Calculated properties

crystal	space group	case	theory	remark	result
Na4BaP2	R-3m	-	PET-MAD-S 1.6 (machine-learned potential)	-	shear modulus (Hill average) 20.74 GPa; Young's modulus (Hill average) 50.89 GPa; elastic constant C11 67.86 GPa; elastic constant C12 22.14 GPa; elastic constant C13 11.87 GPa; elastic constant C33 55.28 GPa
Pt2RbSe3	R-3m, rhombohedral	-	PBEsol	-	energy of formation -0.6 eV per atom
ZrBi2BaO6	R-3, rhombohedral	under 3 GPa pressure	PET-OMat-S (machine-learned potential)	-	volume 17 Å³ per atom
TiW3	Fm-3m, cubic	-	HISS	doubtful	density of states within about 0.2 eV of the Fermi level 0.659 states/eV per atom
Ni2Cu4Ti2B	I4/mmm, tetragonal	-	HISS	-	calculated band gap 0.0 eV
Au2B2STe2Se	C2, monoclinic	-	LDA+U	-	calculated smallest direct gap 0.577 eV
BiZnMgK3O6	C2, monoclinic	-	PET-OMat-S (machine-learned potential)	-	volume 14 Å³ per atom
AlCuSO	P2/m, monoclinic	-	PBEsol	doubtful: the cell and its end members may not have kept one structure	energy of mixing from CuAlO2 and CuAlS2 in the R-3m structure 224.6 meV/atom